| Formula | Space group | measured | Theory | Bulk modulus B [GPa] |
|---|---|---|---|---|
| Ag3 In3 Se1 Te5 | No. 8 | - | PET-OMAD-S (machine-learned potential) | 57 |
| S1 Se2 Sr3 | No. 164 | - | DFT (PBEsol) | 48 |
| S1 Se2 Te1 Zn4 | No. 6 | - | Stillinger-Weber (force field) | 80 |
| B1 PbS | - | bulk modulus = 52.8 GPa | PET-OMAD-S (machine-learned potential) | 53 |